First-principles data

According to r2SCAN-D4//ωB97X-D3(BJ), the gas-phase dissociative electron attachment e⁻ + 1,4-C6H4(NH2)2 → C6H7N2⁻ (SMILES [NH]c1ccc(N)cc1) + H (parent molecule: 1,4-diaminobenzene) (remark: not checked against measurements) has a thermochemical reaction threshold ΔE(0 K) of 2.42 eV. According to PBEsol on HSE06 geometries, C on Si's site next to a vacancy of Si in 4H-SiC (space group P63mc) (4H polytype, charge -2, spin 1, on the hexagonal site of Si and the quasi-cubic site of Si, about C1 symmetry, nucleus: C with 4 Si at 1.87 to 1.90 Å, 2.92 Å from the atom with the most spin, mean of 2 alike) has a ¹³C Fermi contact term a of 10.0 MHz, a dipolar ¹³C hyperfine coupling constant T (A∥ = a_iso + 2T) of 1.84 MHz and a net spin within the atom's Voronoi cell of 0.035 electrons. At the r2SCAN+rVV10 level, the reaction O-GaMe2* + H2O → O-GaMe(OH)* + CH4 (co-reactant's ligand exchange; following O-H* + GaMe3 → O-GaMe2* + CH4; the grafted Ga is bonded to one O and one OH of the surface) on hydroxylated bixbyite In2O3(111) with 3.4 bridging OH/nm² (1.78 nm² slab cell) (remark: not checked against measurements) shows an E_ads of the unreacted molecule (negative = bound) of -1.14 eV, an energy of reaction between isolated reactants and isolated products of -0.21 eV, a reaction energy at the most stable site found, from separated reactants to separated products of -1.14 eV, a ΔE_rxn from the separated reactants to the adsorbed products, prior to desorption of -0.45 eV and a product desorption energy of 0.24 eV. According to r2SCAN ΔSCF on r2SCAN+rVV10 geometries, an N atom (bonded to H and 2 C) of intact adsorbed pyrrole on clean α-Al2O3(0001) (at a coverage of 0.73/nm²) has an E_B(N 1s) (adsorbate-free surface E_vac = 0, calibrated to one experimental line) of 405.88 eV. At the transition-state theory on rev-vdW-DF2//r2SCAN+rVV10 level, the reaction Mo(C6H6)2 → Mo(C6H6)* + C6H6 on amorphous Ta2O5 with 4.7×10¹⁴ OH/cm² (10 Pa gas pressure, 1.27 nm² cell) (remark: this method missed its lab check on sticking probabilities; a lower path may exist; a structure isn't fully relaxed; one patch of a glass that a learned potential made; the adsorbed product is no minimum; the products lie above the transition state; the slab has a lower form; with estimated vibrations) shows a log10(net TOF / s⁻¹) at 150 °C, without competing reactions of -17.6, a log10(net TOF / s⁻¹) at 250 °C, without competing reactions of -13.6, a log10(net TOF / s⁻¹) at 350 °C, without competing reactions of -11.0 and a log10(net TOF / s⁻¹) at 450 °C, without competing reactions of -9.0. According to HSE06 hybrid DFT, rutile NbO2 (space group P4_2/mnm) (at the r2SCAN equilibrium geometry) (remark: the lattice has imaginary phonons at 295 K in one or more functionals) has a Fermi velocity averaged over the Fermi surface of 6.54 ×10⁵ m/s. At the scalar-relativistic r2SCAN level, an isolated pair of neutral He and Ar atoms (lowest electronic state found, the interaction energy over the bare nuclei's repulsion) (remark: this method missed its lab check on noble gases' repulsion below 80 eV) shows an interatomic screening function at 1.2 Å separation of 0.0249, an interatomic screening function at 1.3 Å separation of 0.0196, an interatomic screening function at 1.4 Å separation of 0.0151, an interatomic screening function at 1.5 Å separation of 0.0115, an interatomic screening function at 1.6 Å separation of 0.00861 and an interatomic screening function at 1.8 Å separation of 0.00470. At the harmonic transition-state theory on RPBE//rev-vdW-DF2 level, the reaction Ti(HCl)(NH2)Cl3* → Ti(NH2)Cl3* + HCl* on N/Ti-terminated TiN(100) (remark: freeing the products takes more than this barrier; only an estimate, as no saddle converged; a reactant or product has no intact minimum) shows a log₁₀ of the forward rate constant k_f (s⁻¹) at 200 °C of 13.0, a log₁₀ of the forward rate constant k_f (s⁻¹) at 300 °C of 12.9 and a log₁₀ of the forward rate constant k_f (s⁻¹) at 400 °C of 12.8. At the BEEF-vdW on rescaled rev-vdW-DF2 geometries level, substitutional Cl on one Si site 0.4 Å below the Si-terminated TaSi2(10-12) surface (structural relaxation displaces chlorine from the site) (remark: the same calculation in rev-vdW-DF2 missed its lab check on pure metals) shows a substitutional formation energy E_f (μ_Cl from gaseous HCl minus 1/2 H2, μ_Si from bulk solid Si) of -0.92 eV and a seg. energy (ref. like site at depth 4.2 Å, negative favors this site) of -4.56 eV. According to r2SCAN-D4//PBE0-D3(BJ), the gas-phase reaction Ir(C5Me5)(chd) + H2 → IrH(chd) + C5Me5H (chd: 1,3-cyclohexadiene) (remark: not checked against measurements) has a heat of reaction at 298 K (ΔH, negative if exothermic) of 246.1 kJ/mol. At the r2SCAN+rVV10 level, adsorbed Si5H12 on bare Cu(111) (molecularly adsorbed at 1.14 per nm²) (remark: this method missed its lab check; partly dissociated, with a bond stretched by over 18%; at best metastable, as a reacted form is lower in r2SCAN+rVV10) shows an adsorption energy, negative when adsorption is favourable of -2.85 eV. At the a mean-field microkinetic model on rev-vdW-DF2 (worse than guessing on published processes) level, thermal ALD of Ir on Ir(111) from Ir(C2H4)2Cp, then O2, then NH3 (doses: 10 Pa for 2 s then 100 Pa for 10 s then 100 Pa for 10 s, with 5 s purges) (remark: this model missed its lab check; the model has no sink for the precursor's carbon, so any that stays limits growth; no growth of Ir, with solid C favoured; that may be false, as this functional puts deposition too far uphill; not yet steady) shows a net per-cycle Ir growth at 100 °C of 0.00 atoms/nm². At the r2SCAN molecular dynamics level, one impact of a neutral 35 eV Ar atom on free sheet of graphene (launched straight down at a 0 K slab, toward a spot 0.1 Å from the middle of the widest space between top atoms, on a line 1.32 Å from one top C and 1.36 Å from a second, depths counted down from the highest host atom, negative values lying above it) (remark: one trajectory, not a mean) shows an increase in potential energy at t = 1 fs of -0.02 eV, an increase in potential energy at t = 6 fs of 0.45 eV, an increase in potential energy at t = 11.1 fs of 3.73 eV, an increase in potential energy at t = 16.8 fs of 14.38 eV, an increase in potential energy at t = 19.7 fs of 18.95 eV and an increase in potential energy at t = 31.8 fs of 18.10 eV. According to r2SCAN+rVV10, the reaction NH2* + Si(OH)(OtBu)3 → C12H27O4Si* + NH3 (Si(OH)(OtBu)3 = tris(tert-butoxy)(hydroxy)silane) on a-Si3N4 slab terminated by NH2 (4.3 nm⁻²) and NH (4.3 nm⁻²) (lateral cell area: 1.16 nm²) (remark: this method missed its lab check on barriers; a lower path may exist; crowded by its periodic images; its edge-sharing tetrahedra may be unusually reactive; one patch of a glass that a learned potential made; the slab has a lower form) has a reaction barrier from the adsorbed state of 1.16 eV and a saddle-point energy relative to the isolated reactants of -0.28 eV. At the ωB97M-V//PBE0-D3(BJ) level, the gas-phase reaction WOF4 → WOF3 + F shows a BDE at 298 K of 528.2 kJ/mol, a ΔG (298 K, 1 bar) of 479 kJ/mol, a ΔG (500 K, 1 bar) of 445 kJ/mol and a ΔG (700 K, 1 bar) of 412 kJ/mol. At the r2SCAN+rVV10 level, SiH3Cl adsorbed on amorphous HfO2 with 6.7 OH per nm² (coverage 0.84 per nm², intact) (remark: one small patch, and a learned potential made the glass; at best metastable, as a reacted form is lower in r2SCAN+rVV10) shows a distortion energy of the surface on adsorption of 0.61 eV, an E_def(adsorbate) of 1.31 eV, an interaction energy of the deformed adsorbate and surface of -2.58 eV, a change in nonlocal dispersion energy on adsorption of -0.38 eV, a ZPE change on adsorption of 0.10 eV and a highest normal-mode wavenumber of the adsorbate in the harmonic approximation of 2338 1/cm.